First-principles data

PBE+D3(BJ) gives a sheet of ordered In0.5Ga0.5Se [P3m1] (1 layer) (remark: doubtful) a CBM depth below vacuum of 4.24 eV. PBEsol+D3 gives a sheet of ordered Sb2Se1.5Te1.5 [Pm] (3 layers) (remark: doubtful) a CBM depth below vacuum of 4.82 eV. PBEsol predicts that a (110) slab of orthorhombic tridymite (silica) [C222_1] (13.2 Å film) has a CBM depth below vacuum of 5.04 eV. When SiO2 (amorphous) is measured, the electron affinity is 0.9 eV (298 K). LDA predicts that fluorite calcium fluoride (111) (18.8 Å film) has a CBM depth below vacuum of 1.67 eV.